DFT results

Formula	Symmetry	Case	experiment	Method	Remark	Result
As<sub>2</sub>PY<sub>3</sub>	Immm, #71	-	-	HSE06	-	density of states within about 0.4 eV of the Fermi level 0.064 states/eV per atom
Rh<sub>2</sub>Sn	Pnma, #62	-	-	SOGGA	-	density of states within about 0.4 eV of the Fermi level 0.749 states/eV per atom
HfPd<sub>6</sub>Sc	P6<sub>3</sub>/mmc, #194	Sc-site Y, 1 in every 4 substituted	-	r2SCAN	-	density of states within about 0.4 eV of the Fermi level 0.397 states/eV per atom
N<sub>4</sub>Nb<sub>3</sub>Zr	P-6m2, #187	N-site F (next to 6 Nb), 1 in every 16 substituted	-	HSE06	-	density of states within about 0.4 eV of the Fermi level 0.243 states/eV per atom
B2 iron monosilicide	-	-	-	PBEsol	-	density of states within about 0.4 eV of the Fermi level 0.502 states/eV per atom
RuN2	Pnnm	-	-	PBEsol	-	density of states within about 0.4 eV of the Fermi level 0.475 states/eV per atom
Pd<sub>3</sub>Ti	I4/mmm, #139	Pd-site Au (site 2 of 2), 1 in every 24 substituted	-	vdW-DF-cx	-	density of states within about 0.4 eV of the Fermi level 0.618 states/eV per atom
CIn<sub>2</sub>Ni<sub>6</sub>	Fm-3m, #225	neutral C vacancy, 36-atom supercell	-	HISS	-	density of states within about 0.4 eV of the Fermi level 0.294 states/eV per atom
Al<sub>3</sub>B<sub>2</sub>Fe<sub>5</sub>	P4/mbm, #127	B-site O, doped with 12.5% oxygen	-	HSE06	doubtful: the cell isn't fully relaxed	density of states within about 0.4 eV of the Fermi level 0.253 states/eV per atom; spin polarisation near the Fermi level -24.84 %; net spin moment of the cell 47.91 μB; largest spin moment on one atom 3.009 μB
Cu<sub>2</sub>Mg<sub>4</sub>Y	R-3m, #166	neutral C at an interstitial site, 28-atom supercell	-	r²SCAN+SOC	-	density of states within about 0.4 eV of the Fermi level 0.358 states/eV per atom
Ti3Pd5	P4/mmm	Cr substituting for Ti (next to 10 Pd and 4 Ti), 1 in 12	-	PBEsol	-	density of states within about 0.4 eV of the Fermi level 0.784 states/eV per atom; spin polarisation near the Fermi level -0.77 %; largest spin moment on one atom 2.729 μB
TaMo3Se7Te	P3m1	neutral Se-on-Mo antisite (site 2 of 3), 36-atom cell	-	LDA	-	density of states within about 0.4 eV of the Fermi level 0.342 states/eV per atom
Cu<sub>8</sub>In<sub>3</sub>Mg	P3m1, #156	neutral Cu vacancy (site 1 of 4), 36-atom supercell	-	r²SCAN+SOC	-	density of states within about 0.4 eV of the Fermi level 0.279 states/eV per atom
Cu<sub>3</sub>In	P6<sub>3</sub>/mmc, #194	In-site Hg, 1 in every 6 substituted	-	LDA	-	density of states within about 0.4 eV of the Fermi level 0.322 states/eV per atom
VMoSi4	Cmme	-	-	r2SCAN	-	density of states within about 0.4 eV of the Fermi level 0.301 states/eV per atom; Young's modulus (Hill average) 380.8 GPa
Ag3AsO4	P-43n	-	-	LDA	-	density of states within about 0.4 eV of the Fermi level 0.311 states/eV per atom
C<sub>2</sub>Mo<sub>3</sub>N<sub>2</sub>Ru	P-3m1, #164	Mo-site W (next to 3 C and 3 N), 1 in every 12 substituted	-	PBEsol	-	density of states within about 0.4 eV of the Fermi level 0.558 states/eV per atom
1T-titanium ditelluride	P-3m1, #164	-	-	HSE06	-	density of states within about 0.4 eV of the Fermi level 0.317 states/eV per atom
TiNb5Ge2	Amm2	-	-	r2SCAN	-	density of states within about 0.4 eV of the Fermi level 0.699 states/eV per atom; energy of mixing from Ti3Ge and Nb3Ge in the Cmcm structure 28.93 meV/atom
Ga<sub>2</sub>Mg<sub>6</sub>Pt	P-62m, #189	Pt-site Cu, doped with 16.7% copper	-	r²SCAN+rVV10	-	density of states within about 0.4 eV of the Fermi level 0.325 states/eV per atom
Ca<sub>2</sub>InZn<sub>2</sub>	P4/mbm, #127	neutral O at an interstitial site, 30-atom supercell	-	LDA	-	density of states within about 0.4 eV of the Fermi level 0.555 states/eV per atom
AlPd<sub>2</sub>Zr<sub>3</sub>	P4/mmm, #123	Zr-site Ta (next to 4 Al, 4 Pd and 4 Zr), 1 in every 12 substituted	-	rev-vdW-DF2	-	density of states within about 0.4 eV of the Fermi level 0.872 states/eV per atom
Cu<sub>3</sub>RuZn<sub>4</sub>	P4/mmm, #123	Zn-site Al, 1 in every 16 substituted	-	rev-vdW-DF2	-	density of states within about 0.4 eV of the Fermi level 0.375 states/eV per atom
GaGeMn	P4/nmm, #129	-	ordered moment = 1.66 μB (Cu2Sb type, for Mn, M(I) site)	r2SCAN	-	density of states within about 0.4 eV of the Fermi level 0.455 states/eV per atom; spin polarisation near the Fermi level -21.28 %; largest spin moment on one atom 3.369 μB
Al<sub>4</sub>Ir<sub>5</sub>Ta	P4/mmm, #123	Ta-site Ti, 1 in every 4 substituted	-	PBEsol	doubtful	density of states within about 0.4 eV of the Fermi level 0.234 states/eV per atom
Al<sub>3</sub>AuCa<sub>3</sub>Ge<sub>2</sub>	P31m, #157	Al-site Tl, 1 in every 9 substituted	-	HSE06	-	density of states within about 0.4 eV of the Fermi level 0.141 states/eV per atom
Ba6PdAu2Ag	R3	neutral Au vacancy (next to 6 Ba and 1 Pd), 30-atom cell	-	HSE06	-	density of states within about 0.4 eV of the Fermi level 0.614 states/eV per atom
AlPt<sub>3</sub>Si<sub>4</sub>Y<sub>2</sub>	P-4m2, #115	Y-site Sc, 1 in every 8 substituted	-	PBEsol	-	density of states within about 0.4 eV of the Fermi level 0.283 states/eV per atom
Se<sub>4</sub>VZr	P2/m, #10	-	-	r²SCAN+SOC	-	density of states within about 0.4 eV of the Fermi level 0.436 states/eV per atom; largest spin moment on one atom 1.466 μB; largest orbital moment on one atom, in size 0.023 μB
CRu<sub>3</sub>Zr	Pm-3m, #221	Zr-site Y, 1 in every 8 substituted	-	OFR2	-	density of states within about 0.4 eV of the Fermi level 0.351 states/eV per atom
K<sub>2</sub>O<sub>6</sub>RuSc	Fm-3m, #225	Sc-site Ca, 1 in every 4 substituted	-	AM05	-	density of states within about 0.4 eV of the Fermi level 0.387 states/eV per atom
CaGa<sub>2</sub>Rh<sub>3</sub>	P6/mmm, #191	neutral Ga vacancy, 36-atom supercell	-	r2SCAN	-	density of states within about 0.4 eV of the Fermi level 0.572 states/eV per atom